DFT-PBEsol gives the (100) face of Sn$_2$IrRhCa (No. 129) (4.4 Å thick film) a surface energy per unit area of 1.03 J/m2. vdW-DF-cx gives the (110) face of Ir$_2$HfSc (No. 123) (11.0 Å thick film) (remark: doubtful: it includes the strain energy of another functional's geometry) a surface energy per unit area of 2.20 J/m2.